First-principles data

compound & system & theory & remark & result \\
\hline
isolated neutral Be–B atom pair & lowest electronic state found, spin-unrestricted & scalar-relativistic r2SCAN & - & number of spin-up minus spin-down electrons with the atoms 0.6 Å apart 1; number of spin-up minus spin-down electrons with the atoms 0.7 Å apart 1; number of spin-up minus spin-down electrons with the atoms 0.8 Å apart 1; number of spin-up minus spin-down electrons with the atoms 0.9 Å apart 1; number of spin-up minus spin-down electrons with the atoms 1 Å apart 1; number of spin-up minus spin-down electrons with the atoms 1.1 Å apart 3 \\
Ta-doped rutile TiO₂ (4 Ta on Ti sites and 1 Ti vacancy per 16 formula units) & lowest arrangement found, stress-free, space group F222, the ideal rutile cell's axes a ≤ b & LDA & not checked against measurements; the rutile cell can't hold a distortion that may lower it & lattice constant a 4.612 Å; cell length b 4.612 Å; lattice constant c 2.939 Å; V/Z 31.25 Å^3; greatest deviation of any interaxial angle from 90° 0.5 deg \\
methylated a-SiO₂ representing SiOCH, with surface densities of 2.8 nm⁻² for Si-CH₃ and 1.4 nm⁻² for OH & bis(cyclopentadienyl)ruthenium adsorbed on a full inhibitor layer of acetic acid (bound by AcOH + OH* → C2H3O2* + H2O; 0.7 per nm²), 1.45 nm² cell & r2SCAN+rVV10 & not checked against measurements; one patch of a glass that a learned potential made; the slab may have a lower form & adsorption energy of the intact molecule, negative when bound -0.57 eV \\
amorphous InGaZnO₄ surface bearing 6.9 OH groups per nm² & reaction O-H* + ZnEt2 → O-ZnEt* + C2H6 (first ligand exchange), 1.16 nm² cell & r2SCAN+rVV10 & one patch of a glass that a learned potential made & ΔZPE‡ (transition state minus adsorbed state) -0.11 eV; change in the transition-state energy on including ZPE, versus separated reactants -0.11 eV; change in zero-point energy on adsorption, before reaction 0.01 eV; difference in zero-point energy between the separated products and the separated reactants (products minus reactants) 0.00 eV \\
isolated neutral Ne–V atom pair & lowest electronic state found, classical scattering by the repulsive part of the potential, by centre-of-mass energy & scalar-relativistic CCSD(T) & not checked against measurements & momentum-transfer cross section at 100 eV 2.57 Å²; momentum-transfer cross section at 300 eV 1.36 Å²; momentum-transfer cross section at 1000 eV 0.655 Å²; momentum-transfer cross section at 3000 eV 0.283 Å² \\
gaseous CH2CHCH2CH2 & - & ωB97M-V//ωB97X-D3(BJ) & not checked against measurements & electron affinity (adiabatic) 0.13 eV \\
gaseous Sc(NH2) & name: amidoscandium & ωB97M-V//ωB97X-D3(BJ) & - & E(triplet) − E(singlet) 0.37 eV \\
unsupported 8-cation-layer HfO₂ (112) slab cleaved from the tetragonal P42/nmc phase & indexed on a 3.6 × 3.6 × 5.2 Å cell, with 1 H2O taken up on each face per 36 Å² cell & r2SCAN+rVV10 & the same calculation in HSE06 missed its lab check; it may have no barrier to the lower form; sensitive to the arrangement of H; only metastable; the k-mesh can miss a band edge & depth of the bulk valence band maximum below the higher of the two surface vacuum levels 8.02 eV; bulk-referenced ionization potential on the side with the lower vacuum level 7.83 eV \\
(21-31) twin boundary in hcp Ru with Cu solute & one solute atom per 0.93 nm² & RPBE & the same calculation in r2SCAN missed its lab check & segregation energy at the preferred site with respect to the substitutional position in bulk Ru (negative = exothermic) -0.64 eV \\
bond scission of adsorbed NHNH that gives NHN* and H* on molybdenum (110) & - & rev-vdW-DF2 & not checked against measurements & Δ_rE for separately adsorbed species -0.49 eV \\
reconstruction of the F-bearing fluorinated (10-10) face of hexagonal wurtzite ZnO, after HF adsorption (4.5 molecules nm⁻²) & removal of one surface atom as H2O(g), 1.34 nm² cell & HSE06//r2SCAN+rVV10 & not checked against measurements; a rebuilt layer, which a real surface needn't reach; an upper bound & minimum removal energy over the sites sampled, any ligands coming from the surface 1.16 eV \\
reaction RhCp(CO)2* → RhCp(CO)* + CO* on Rh(111) precovered with 5.7 NH per nm² & 1.57 nm² cell & harmonic transition-state theory on r2SCAN+rVV10//rev-vdW-DF2 & the same calculation in rev-vdW-DF2 missed its lab check on clean surfaces' barriers; the slab's lower magnetic state isn't used; may be too fast, as any rise to the separated fragments isn't counted & log₁₀ of the forward rate constant k_f (s⁻¹) at 200 °C 10.2; log₁₀ of the forward rate constant k_f (s⁻¹) at 300 °C 10.7; log₁₀ of the forward rate constant k_f (s⁻¹) at 400 °C 11.0; log₁₀ of the reaction probability per gas-surface collision at 300 °C, without blocking by the layer 0.0 \\
isolated neutral Br–Cd atom pair & lowest electronic state found, relative to the separate atoms & scalar-relativistic ωB97M-V & not checked against measurements & interaction energy ΔE_int at 0.3 Å 10116.1 eV; interaction energy ΔE_int at 0.35 Å 6841.2 eV; interaction energy ΔE_int at 0.4 Å 4853.5 eV; interaction energy ΔE_int at 0.45 Å 3423.6 eV; interaction energy ΔE_int at 0.5 Å 2455.6 eV; interaction energy ΔE_int at 0.6 Å 1374.6 eV \\
Cl/Si(100)-(2×1) (1 ML, one Cl per dimer atom) & C atom (in C2H5; bonded to 3 H and C) of reacted GaEt3 (split into C4H10ClGa (with Cl from the slab, with no bond to the surface) and C2H5 (on Si)), coverage 0.85 per nm² & r2SCAN+rVV10 & other products may be lower & bonded C–H distance 1.09 Å; d(C–C) 1.52 Å; height relative to the topmost heavy atom of the surface before adsorption 0.2 Å \\
the reaction TaF5(g) + 5 AlI3(g) → Ta(s) + 5 AlFI2(g) + 5/2 I2(g) & - & r2SCAN+rVV10//rev-vdW-DF2 & this method missed its lab check, putting depositions too far uphill & electronic energy change of the reaction, ΔE 4.30 eV; ΔG_rxn (200 °C, each gas at 1 bar) 3.17 eV; ΔG_rxn (300 °C, each gas at 1 bar) 2.95 eV; ΔG_rxn (400 °C, each gas at 1 bar) 2.72 eV \\
SiClF₂* → SiClF* + F* on the Si/Ti-terminated C54-TiSi₂(131) surface (lattice parameters a < b < c) & - & optB88-vdW//rev-vdW-DF2 & the same calculation in rev-vdW-DF2 missed its lab check & intrinsic activation energy of the surface step, from the adsorbed reactant 0.44 eV \\